Simulation summary

crystal  space group  system  theory  remark  strain energy per atom [meV per atom]
LaFe3Si2  No. 191  +2.4% (0001) biaxial strain  GGA-PBE  doubtful  10.90